Compound & System & Functional & Remark & Result \\
\hline
monoclinic ZrO$_2$ & defect pair of a Ge-on-Zr substitution and a Cl-on-O substitution, charge -1, on the O site with 3 Zr at 2.05 to 2.16 Å, atom: Zr with 6 O at 2.07 to 2.22 Å and 1 Cl at 2.40 Å, 2.4 Å from the defect & PBEsol ΔSCF on r2SCAN geometries & such values missed their lab check, which had only other elements; less sure, as charge may have moved towards the hole & Zr 3d core-level binding energy shift from the defect-free crystal -0.44 eV \\
orthorhombic Hf0.5Zr0.5O2(100) on amorphous SiO2 & Zr atom (bonded to 6 O at 2.06 to 2.21 Å and 1 F at 2.07 Å; bonded to the added F; 1.6 Å into the orthorhombic Hf0.5Zr0.5O2 from the interface) at an O vacancy with added F (charge +1; 0.7 Å into the orthorhombic Hf0.5Zr0.5O2 from the interface) in a stack & PBEsol ΔSCF on HSE06 geometries & atoms' shifts narrowly missed their lab check; one small model of the interface; the alloy is an ordered stand-in & defect-induced shift in the Zr 3d binding energy of the same atom 0.73 eV; ΔE$_B$^initial(Zr 3d) vs. the same atom without the defect 0.72 eV; final-state component of the Zr 3d CLS vs. the same atom in the defect-free cell 0.01 eV \\